Computed values

Hf<sub>4</sub>SiN<sub>3</sub> (10-10) (P6<sub>3</sub>/mmc, #194) / r²SCAN (remark: on (10−10), next to Hf and Si, at a higher saddle than the lowest, with the bond at 1.25 Å) / transition-state energy for splitting N2 in r2SCAN 1.092 eV